Task: estimate the DD-PBE0 on r²SCAN+rVV10 geometries result for Sr-deficient perovskite SrHfO<sub>3</sub> with 1 Sr-site vacancy and 1 Sr-site Hf per 8 f.u. (lowest arrangement found, stress-free, space group Pmm2) (remark: not checked against measurements).
Answer: theoretical bandgap energy 6.25 eV

Task: estimate the HSE06 on r²SCAN+rVV10 geometries result for P42/nmc-phase ZrO<sub>2</sub> with 6.25% Sn cation substitution and uncompensated vacancies on 3.12% of the O sites (stress-free, one quasi-random Zr30Sn2O62 cell) (remark: not checked against measurements).
Answer: theoretical bandgap energy (counting any defect levels) 3.76 eV